Formula; Symmetry; Case; Functional; Remark; Result
Pd2AuBi2; Immm, orthorhombic; 197Au Mössbauer resonance; DFT-r2SCAN; -; "quadrupole splitting ΔE_Q of Au 1.60 mm/s; electric field gradient V_zz at Au 15.0 ×10²¹ V/m²; EFG asymmetry parameter η at the Au site 0.09"
Sc3Co7Ga2; R-3m; -; r²SCAN + SOC; -; "MAE/V -0.11 MJ/m³; magnetocrystalline energy -0.017 meV per magnetic atom"
AgNi2TeO6; P1, triclinic; -; r²SCAN+U; -; "root-mean-square displacement of Ag along one axis at 0 K 0.036 Å; root-mean-square displacement of Ni along one axis at 0 K 0.040 Å; root-mean-square displacement of Te along one axis at 0 K 0.029 Å; root-mean-square displacement of O along one axis at 0 K 0.055 Å"
WNi2Ir; I-4m2, tetragonal; -; DFT-r2SCAN; -; "electric field gradient V_zz at Ir -7.80 ×10²¹ V/m²; EFG asymmetry parameter η at the Ir site 0.00; unsigned quadrupole coupling constant (QCC) of Ir 154 MHz; highest ν_NQR(Ir) 76.9 MHz"
Ti2Co2RhIrSi2; P-4m2, tetragonal; 193Ir Mössbauer resonance; DFT-r2SCAN; -; "quadrupole splitting ΔE_Q of Ir -0.02 mm/s; electric field gradient V_zz at Ir -0.157 ×10²¹ V/m²; EFG asymmetry parameter η at the Ir site 0.00"
In0.125Al0.6875Ga0.1875N/Al0.8125Ga0.1875N interface, coherently strained to (0001)-oriented GaN; -; -; HSE06 + SOC; this method failed a lab check: barrier for holes; valence band offset of In0.125Al0.6875Ga0.1875N with respect to Al0.8125Ga0.1875N 0.034 eV
a-Ni41Cu24Al23P12; -; -; DFT-r2SCAN; "a learned potential made the glass; the density missed its lab check"; E-modulus 113.971 GPa
Y2MnAuC; P4/mmm; -; r²SCAN + SOC; -; "manganese orbital moment m_orb for S ∥ c 0.006 μB; orbital contribution to the Mn magnetic moment with spins oriented along the a axis -0.009 μB; orbital contribution to the Au magnetic moment with spins oriented along the a axis -0.019 μB"
Na2CrH5; Pnma, orthorhombic; -; DFT-r2SCAN; -; slowest magnon speed 3.6 km s⁻¹
Sb3O4F; P2_1/c, monoclinic; electron transport; HSE06 + SOC; -; "peak τ-scaled power factor σS²/τ at 300 K 6.6 ×10¹⁰ W/(m K² s); peak τ-scaled power factor σS²/τ at 600 K 17 ×10¹⁰ W/(m K² s); peak τ-scaled power factor σS²/τ at 900 K 29 ×10¹⁰ W/(m K² s)"
lacunar spinel GaMo4Se8; -; -; DFT-r2SCAN; -; "effective density of states at the valence band edge at 300 K 5.4e+20 cm^-3; ΔE to next VB (same spin) 0.00 eV; energy offset to the valence-band maximum of the other spin channel 0.08 eV"
NaSn5Br12; C2/m, monoclinic; -; DFT-HSE06; -; computed energy band gap 0.20 eV
Ni2IrSn4; C2/m, monoclinic; 193Ir Mössbauer resonance; DFT-r2SCAN; -; "quadrupole splitting ΔE_Q of Ir 2.25 mm/s; electric field gradient V_zz at Ir 13.6 ×10²¹ V/m²; EFG asymmetry parameter η at the Ir site 0.66"
Ba5AuBi2O; P4/mmm, tetragonal; -; r²SCAN+rVV10; -; "electric field gradient V_zz at Au 30.0 ×10²¹ V/m²; EFG asymmetry parameter η at the Au site 0.00; unsigned quadrupole coupling constant (QCC) of Au 397 MHz; highest ν_NQR(Au) 198 MHz"
film of P2_1/m Bi2In4S9(001) on P2_1/c LaTaO4(001); -; -; r²SCAN+rVV10 with HSE06 band edges; this method missed its lab check; conduction band offset of Bi2In4S9 with respect to LaTaO4 -1.17 eV
melt-quenched amorphous Hf0.1818Si0.1818N0.1818O0.4545; -; N vacancy, mean over sites; DFT-HSE06; "this method missed its lab check in oxides; a learned potential made the glass; only 2 of 6 sites gave a value"; "vertical CTL (0 → -1) vs. VBM 4.13 eV; vertical CTL (0 → -1) depth from the CBM 0.34 eV"
K3Rh2IrSe6; C2/m; -; DFT-r2SCAN; -; "electric field gradient V_zz at Ir 7.55 ×10²¹ V/m²; EFG asymmetry parameter η at the Ir site 0.00; unsigned quadrupole coupling constant (QCC) of Ir 149 MHz; highest ν_NQR(Ir) 74.5 MHz"
Sr2PtZn3Ge4; P-4m2, tetragonal; -; DFT-r2SCAN; -; "electric field gradient V_zz at Pt -1.51 ×10²¹ V/m²; EFG asymmetry parameter η at the Pt site 0.00"
LaSn; Cmcm, orthorhombic; -; DFT-r2SCAN; -; computed energy band gap 0.00 eV
CoTi4S8; C2/m, monoclinic; neutral Ti vacancy, site 4h at 0 0.26 0.5, Ti-rich; DFT-r2SCAN; -; formation energy without structural relaxation 6.04 eV
ZnMnTe2; P-4m2; -; r²SCAN + SOC; -; "manganese orbital moment m_orb for S ∥ c 0.023 μB; orbital contribution to the Mn magnetic moment with spins oriented along the a axis 0.028 μB"
I-42d ZnSnAs2(101) on I-42d AgInS2(101), fit 2; -; -; r²SCAN+rVV10; -; interfacial dipole -0.85 eV
PdAuO2; P63/mmc; -; DFT-r2SCAN; -; "electric field gradient V_zz at Au -27.0 ×10²¹ V/m²; EFG asymmetry parameter η at the Au site 0.00; unsigned quadrupole coupling constant (QCC) of Au 358 MHz; highest ν_NQR(Au) 179 MHz"
SrAuGa3; Cmcm, orthorhombic; -; DFT-r2SCAN; -; "unsigned quadrupole coupling constant (QCC) of Au 160 MHz; highest ν_NQR(Au) 80.5 MHz"
SrLa2YIr; P4/mmm, tetragonal; -; DFT-r2SCAN; -; "unsigned quadrupole coupling constant (QCC) of La 44.8 MHz; highest ν_NQR(La) 9.39 MHz; electric field gradient V_zz at Ir -27.6 ×10²¹ V/m²; EFG asymmetry parameter η at the Ir site 0.00"
InAlAs2(001)/PtPb4 interface; -; -; r²SCAN with HSE06 band edges; this method failed its lab check; "n-type barrier height 0.69 eV; p-type barrier height 0.67 eV"
VIr2Zn2; Cmmm, orthorhombic; -; DFT-r2SCAN; -; "electric field gradient V_zz at Ir 15.6 ×10²¹ V/m²; EFG asymmetry parameter η at the Ir site 0.36"
RhPd3Pt2; P4/mmm, tetragonal; -; DFT-r2SCAN; -; site-averaged Pt spin moment (incl. induced contributions) 0.20 μB
Mn2Pd3Au3; Immm, orthorhombic; -; r²SCAN + SOC; -; "MAE/V 0.22 MJ/m³; magnetocrystalline energy 0.086 meV per magnetic atom; anisotropy field B_a 0.68 T; magnetic hardness parameter 0.65"
Pt5Au; P4/mmm, tetragonal; -; DFT-r2SCAN; -; C44 61.8 GPa
In2AlSb3; I-4m2, tetragonal; Sb vacancy, site 2c at 0 0.5 0.25; DD-RSH-CAM; further charges may be stable; "(-/+) level relative to the valence band maximum 0.32 eV; (-/+) level's depth below the conduction band minimum 0.70 eV; (3-/-) level relative to the valence band maximum 0.98 eV; (3-/-) level's depth below the conduction band minimum 0.05 eV"
CaAuIn4; Cmcm, orthorhombic; 197Au Mössbauer resonance; DFT-r2SCAN; -; "quadrupole splitting ΔE_Q of Au 0.38 mm/s; electric field gradient V_zz at Au 3.52 ×10²¹ V/m²; EFG asymmetry parameter η at the Au site 0.22"